Computed values

Within r2SCAN+rVV10 with HSE06 band edges, SrAu2O4(110) [I4_1/a] on top of GaAs(110) [F-43m] is found to have a valence band offset ΔEv (positive if lower in the substrate) of -1.54 eV and a conduction band offset ΔEc (positive if lower in the substrate) of 0.278 eV.
Within r2SCAN+rVV10 with HSE06 band edges, ThS2(001) [Pnma] on top of CdSe(10-10) [P6_3mc] is found to have a valence band offset ΔEv (positive if lower in the substrate) of 0.500 eV and a conduction band offset ΔEc (positive if lower in the substrate) of 0.690 eV.
LiH(100) [Fm-3m] on top of CaTe(100) [Fm-3m] was studied in r2SCAN+rVV10 with HSE06 band edges, where its valence band offset ΔEv (positive if lower in the substrate) equals -1.04 eV and its conduction band offset ΔEc (positive if lower in the substrate) equals 0.900 eV.
Rb2S5(001) [P2_12_12_1] on top of BaSnO3(100) [Pm-3m] was studied in r2SCAN+rVV10 with HSE06 band edges, where its valence band offset ΔEv (positive if lower in the substrate) equals 1.37 eV and its conduction band offset ΔEc (positive if lower in the substrate) equals 1.54 eV.